Computed values

Ga4AlP5 [#44], C substitutional on P (next to 4 Ga), 20% C-doped | DFT-r2SCAN | calculated widest gap near the Fermi level: 1.375 eV | calculated gap between filled and empty levels: 0.000 eV